At the BEEF-vdW level, a (110)-oriented surface of CoIrSc2 (#225) (6.7 Å slab) (remark: doubtful: it includes the strain energy of another functional's geometry) shows a γ_surf of 1.87 J/m^2.
According to r2SCAN+D3(BJ), a (100)-oriented surface of RhIrW2 (#139) (7.7 Å slab) has a γ_surf of 4.05 J/m^2.
According to HSE06, a (10-10)-oriented surface of CuHf6As2 (#189) (19.0 Å slab) (remark: doubtful: it includes the strain energy of another functional's geometry) has a γ_surf of 1.83 J/m^2.
At the BEEF-vdW level, the (101) surface of AgCu2 (I4/mmm) (10.6 Å film) (remark: doubtful: it includes the strain energy of another functional's geometry) shows a γ_surf of 1.11 J/m^2.
At the vdW-DF3-opt1 level, a (101)-oriented surface of SnRu5Ti4 (#123) (9.0 Å slab) (remark: doubtful: it includes the strain energy of another functional's geometry) shows a γ_surf of 2.91 J/m^2.
According to PET-OMat-S (machine-learned potential), a (10-11)-oriented surface of Bi2Zn2Ba (#164) (10.8 Å slab) has a γ_surf of 0.17 J/m^2.
According to mBEEF, a (100)-oriented surface of Pt3Mo (#139) (7.7 Å slab) (remark: doubtful: it includes the strain energy of another functional's geometry) has a γ_surf of 2.46 J/m^2.
At the HSE06 level, a (100)-oriented surface of CoCuLaP2 (#119) (5.9 Å slab) (remark: doubtful: it includes the strain energy of another functional's geometry) shows a γ_surf of 1.07 J/m^2.